{"formula": "NbSrGe₃", "sg": "P6₃/mmc", "xc": "r2SCAN", "optical absorption per unit volume of a small spherical particle in water between 400 and 700 nm [μm²/μm³]": 12, "optical absorption per unit volume of a small spherical particle in water between 700 and 1350 nm [μm²/μm³]": 4.5}